First-principles data

At the PBEsol level, PbSnS2(100) surface in Pmmn (8.2 Å thin film) shows a calculated bandgap of 1.0 eV. When bulk PbSnS2 (Pnma) is measured, the optical gap is 1.05 eV.

According to vdW-DF2, ScTiNi in Pnma has a calculated bandgap of 0.0 eV.

According to rSCAN, ordered Ti5Al0.5Ga0.5 in C2/m has a calculated bandgap of 0.0 eV.

At the HSE06 level, AgIn2Sn2 in I4mm shows a calculated bandgap of 0.0 eV.

According to PBEsol, HfNbAg(100) surface in P4/nmm (5.1 Å thin film) has a calculated bandgap of 0.0 eV.

At the PBEsol+DMFT level, L12 Mn3Sb(111) surface in Pm-3m (8.7 Å thin film) shows a calculated bandgap of 0.0 eV.

At the HSE06 level, a film with its surfaces parallel to the (100) planes of Mg2LaSnGe (ca. 9 Å thick) shows a calculated bandgap of 0.0 eV.

According to HISS, the (100) surface of Cd2Zn3SSe4 in C2 (13.7 Å film) has a calculated bandgap of 2.1 eV.

At the HSE12 level, CuInTeS in Cc shows a calculated bandgap of 1.4 eV.

According to HSE06, the (11-20) surface of TiPd4Al3 in R-3m (8.7 Å film) has a calculated bandgap of 0.0 eV.

According to HSE06+D3(BJ), InGa3Te3Se in Cm has a calculated bandgap of 1.0 eV.

At the evGW0@r²SCAN level, MgPb2HgSe4 in I-42m shows a calculated bandgap of 1.4 eV.

At the HSEsol level, Zr4CuSe4S4(001) surface in F-43m (5.2 Å thin film) shows a calculated bandgap of 0.0 eV.

According to HISS, In5P2AsSb2(100) surface in Imm2 (6.5 Å thin film) has a calculated bandgap of 1.1 eV.

According to revTPSS, CsMo3Te3 in P63/m has a calculated bandgap of 0.0 eV.

At the r²SCAN+rVV10 level, TiCoGe(100) surface in Pnma (6.1 Å thin film) shows a calculated bandgap of 0.0 eV.